Simulation summary

[r2SCAN] amorphous In-Ga-O with In:Ga = 1:2, O atom (bonded to 2 In and 1 Ga; 2.85 Å from the defect) at an O vacancy holding one H (charge -1; as H on metal; the missing O was bonded to 2 In and 1 Ga; nearest metals In at 1.9 Å, In at 1.9 Å, Ga at 1.9 Å, In at 3.3 Å and Ga at 3.5 Å) (remark: such values missed their lab check; a learned potential made the glass; metals trap two of the electrons, and in HSE06 such forms are almost never as stable as charge +1): nuclear quadrupole coupling constant C_Q of ¹⁷O = 6.01 MHz, EFG asymmetry parameter η = 0.58
[LAK on r²SCAN geometries] a-In–Ga–Zn–O with cation ratio In:Ga:Zn = 3:1:1, O atom (bonded to 4 In at 2.08 to 2.28 Å), no defects, quench #8 (remark: such values missed their lab check; a learned potential made the glass): nuclear quadrupole coupling constant C_Q of ¹⁷O = -1.02 MHz
[r²SCAN with semicore states] amorphous InGaZnO4 quenched at 3 K/ps, O atom (bonded to 2 Ga and 1 Zn at 1.84 to 1.93 Å), no defects, quench #6 (remark: such values missed their lab check; a learned potential made the glass): nuclear quadrupole coupling constant C_Q of ¹⁷O = 5.17 MHz
[LAK on r²SCAN geometries] amorphous In-Ga oxide (In:Ga = 1:1), O atom (bonded to 1 In and 2 Ga at 1.89 to 2.17 Å), defect-free, quenched sample 8 (remark: such values missed their lab check; a learned potential made the glass; the sign means little, as η is near 1): nuclear quadrupole coupling constant C_Q of ¹⁷O = -4.16 MHz
[r2SCAN] a-In–Ga–Zn–O with cation ratio In:Ga:Zn = 2:3:1, O atom (bonded to 1 In, 1 Ga and 1 Zn; 3.11 Å from the defect) at an O vacancy holding one H (charge +1; as H on metal; the missing O was bonded to 2 In, 1 Ga and 1 Zn; nearest metals Ga at 2.1 Å, In at 2.2 Å, Zn at 2.3 Å, In at 2.9 Å and Ga at 3.5 Å) (remark: such values missed their lab check; a learned potential made the glass): nuclear quadrupole coupling constant C_Q of ¹⁷O = 4.69 MHz, EFG asymmetry parameter η = 0.33
[LAK on r²SCAN geometries] non-crystalline Ga2O3, O atom (bonded to 3 Ga; 3.46 Å from the defect) at an O vacancy with one H 2.6 Å away (charge -1; as H on metal; the missing O was bonded to 4 Ga; the metals nearest to the vacant site are Ga at 1.5 Å, Ga at 1.8 Å, Ga at 2.3 Å, Ga at 2.3 Å and Ga at 3.3 Å) (remark: such values missed their lab check; a learned potential made the glass; metals trap two of the electrons): nuclear quadrupole coupling constant C_Q of ¹⁷O = 5.22 MHz
[HSE06 on r²SCAN geometries] amorphous Ga-Zn-O with Ga:Zn = 2:1, O atom (bonded to 3 Ga; 3.61 Å from the defect) at interstitial H (charge -1; as a hydroxyl; nearest metals Ga at 2.4 Å, Zn at 2.5 Å, Zn at 2.6 Å, Zn at 2.6 Å and Ga at 2.7 Å) (remark: such values missed their lab check; a learned potential made the glass; metals trap two of the electrons; includes a lasting rearrangement of the glass): nuclear quadrupole coupling constant C_Q of ¹⁷O = 6.35 MHz
[LAK on r²SCAN geometries] amorphous Ga-Zn-O with Ga:Zn = 1:1, O atom (bonded to 2 Ga and 1 Zn at 1.88 to 1.94 Å), no defects, quench #5 (remark: such values missed their lab check; a learned potential made the glass): nuclear quadrupole coupling constant C_Q of ¹⁷O = 4.58 MHz
[LAK on r²SCAN geometries] amorphous In-Ga-Zn oxide (In:Ga:Zn = 1:3:6), O atom (bonded to 1 Ga and 2 Zn; 2.13 Å from the defect) at an O vacancy (charge +2; the missing O was bonded to 2 Ga and 2 Zn; nearest metals Zn at 2.1 Å, Ga at 2.5 Å, Zn at 2.5 Å, Ga at 3.3 Å and Ga at 3.3 Å) (remark: such values missed their lab check; a learned potential made the glass; includes a lasting rearrangement of the glass): nuclear quadrupole coupling constant C_Q of ¹⁷O = -3.69 MHz
[r²SCAN with semicore states] a-In–Ga–Zn–O with cation ratio In:Ga:Zn = 1:4:1, O atom (bonded to 3 Ga at 1.86 to 1.95 Å), no defects, quench #4 (remark: such values missed their lab check; a learned potential made the glass): nuclear quadrupole coupling constant C_Q of ¹⁷O = 4.22 MHz
[r2SCAN] a-In–Ga–Zn–O with cation ratio In:Ga:Zn = 4:1:1, O atom (bonded to 3 In; to 4 In without the defect; 3.08 Å from the defect) at an O vacancy holding one H (charge -1; as H on metal; the missing O was bonded to 2 In, 1 Ga and 1 Zn; nearest metals In at 1.7 Å, Ga at 1.8 Å, Zn at 2.3 Å, In at 2.5 Å and Zn at 3.8 Å) (remark: such values missed their lab check; a learned potential made the glass; metals trap two of the electrons, and in HSE06 such forms are almost never as stable as charge +1): nuclear quadrupole coupling constant C_Q of ¹⁷O = 1.79 MHz, EFG asymmetry parameter η = 0.29
[HSE06 on r²SCAN geometries] amorphous In-Zn-O with In:Zn = 1:5, O atom (bonded to 1 In and 3 Zn; 2.96 Å from the defect) (the higher in coupling of 2 such) at an O vacancy (charge +2; the missing O was bonded to 2 In and 2 Zn; nearest metals Zn at 2.3 Å, Zn at 2.4 Å, In at 2.4 Å, In at 2.7 Å and Zn at 2.9 Å) (remark: such values missed their lab check; a learned potential made the glass; the sign means little, as η is near 1): nuclear quadrupole coupling constant C_Q of ¹⁷O = -1.42 MHz